{"formula": "monatomic hydrogen adsorbed on the (110) facet of CoAl terminated by both Al and Co after uptake of 14.3 oxygen adatoms per square nanometer", "case": "0.91 nm² cell", "xc": "rev-vdW-DF2", "remark": "the surface itself rearranges; the program warned about an electronic state; the layer rearranges into a lower form than its reference; the layer has a lower arrangement that the search missed; may include a further rebuilding of the surface; the layer is metastable", "minimum adsorbate–surface H–Co distance [Å]": 1.60, "minimum adsorbate–surface H–Al distance [Å]": 2.02}